First-principles data

Compound	System	Theory	Remark	Zr-91 spin-dipolar hyperfine constant A_dip (A∥ = A_iso + 2A_dip) [MHz]
monoclinic ZrO₂	Si(Zr)–Ti(Zr) complex, charge -1, spin 1/2, about C1 symmetry, nucleus: Zr with 7 O at 2.07 to 2.25 Å, 3.37 Å from the atom with the most spin	DD-PBE0 on HSE06 geometries	hardly checked against measurements for such a metal; the isotropic part lacks core polarization	0.23